Computed values

SrB2S4 in Cccm / r2SCAN / r.m.s. amplitude of vibration of sulfur parallel to the a axis at 298 K 0.082 Å / S rms displacement from equilibrium along b, ⟨u_b²⟩^(1/2), at 298 K 0.096 Å / root-mean-square displacement of sulfur along the c axis at 298 K 0.096 Å
V3O7 in Pmmn / r²SCAN+U+rVV10 and HSE06 / static εr 16